compound & space group & functional & formation energy [eV/atom] \\
\hline
Al8Hf3Nb & R3m & r2SCAN & -0.5 \\
CeP2Pt4 & Pnma & r2SCAN & -1.0 \\